Simulation summary

A Si atom (in ClH2Si; bonded to 2 H and Cl, and to O of the surface) of the adsorbed product of the step O-SiMe3* + SiH2Cl2 → O-SiH2Cl* + SiMe3Cl (earlier: SiMe3(NMe2) binds at O-H and loses NMe2 as HNMe2) on α-cristobalite SiO2(101) with 4.9 single silanols per nm² (coverage 0.61 per nm²) was studied in HSE06 ΔSCF on r2SCAN+rVV10 geometries (remark: not checked against measurements; the product may have lower forms), where its core-level Si 2p3/2 binding-energy shift (relative to Si bonded to 2 H and 2 Cl in gaseous SiH2Cl2) equals -0.54 eV.
Within r2SCAN ΔSCF on r2SCAN+rVV10 geometries, a Si atom (bonded to 3 C and Cl) of intact adsorbed SiMe3Cl on uncovered (111) face of iridium (coverage 0.98 per nm²) (remark: not checked against measurements; at best metastable, as a reacted form is lower) is found to have a core-level Si 2p3/2 binding-energy shift (relative to Si bonded to 3 C and Cl in gaseous SiMe3Cl, after adding the adsorbate-free surface's work function) of -0.37 eV, an initial-state part of the Si 2p3/2 shift (relative to Si bonded to 3 C and Cl in gaseous SiMe3Cl, after adding the adsorbate-free surface's work function) of 1.42 eV and a final-state (screening) part of the Si 2p3/2 shift (relative to Si bonded to 3 C and Cl in gaseous SiMe3Cl, after adding the adsorbate-free surface's work function) of -1.79 eV.